Calculated properties

ScInMo2O8 (P-3m1, #164) / HSE / calculated band gap: 3.73 eV
CsRbSnS3 (C2/m, #12) / r²SCAN+rVV10 / field gradient Vzz (Cs): 5.63 ×10²¹ V/m² / field gradient's asymmetry (Cs): 0.09 / quadrupole coupling size (Cs): 0.467 MHz / highest NQR line (Cs): 0.100 MHz / field gradient Vzz (Rb): -1.86 ×10²¹ V/m² / field gradient's asymmetry (Rb): 0.69
CH2N4 (P1) / r²SCAN+rVV10 / hole mass (at 9° from [110]): 3.9 m_e / hole mass (at 3° from [101]): 9.3 m_e / hole mass (at 13° from [1−1−1]): 11 m_e
Cs2ZnVS4 (Fddd, #70) / r²SCAN+rVV10 shifted to the HSE06 gap / calculated onset above band gap: 0.04 eV / onset of direct absorption at 10 per μm: 2.78 eV / direct absorption at 589 nm: 0.00 per μm / efficiency of an ideal solar cell 0.5 μm thick by direct absorption: 9.7 %